Computed values

* decomposition of adsorbed Al(N(CH$_3$)$_2$)Cl to adsorbed AlCl and N(CH$_3$)$_2$ on the Al/Rh termination of RhAl(110): harmonic transition-state theory on rev-vdW-DF2 (remark: this method missed its lab check on barriers) lg(k$_{fwd}$/s⁻¹) at 200 °C 5.4, lg(k$_{fwd}$/s⁻¹) at 300 °C 6.6, lg(k$_{fwd}$/s⁻¹) at 400 °C 7.5, 300 °C reverse rate constant per site at unit coverages, log10(k/s⁻¹) 10.6
* F atom transfer from adsorbed SiFI3 to the Si-terminated NiSi2(111) surface, leaving SiI3*: harmonic transition-state theory on RPBE//rev-vdW-DF2 (remark: the path may rise further; only an estimate, as no saddle converged; the reactant is unbound in this method, so this means little) lg(k$_{fwd}$/s⁻¹) at 200 °C 7.9, lg(k$_{fwd}$/s⁻¹) at 300 °C 8.7, lg(k$_{fwd}$/s⁻¹) at 400 °C 9.3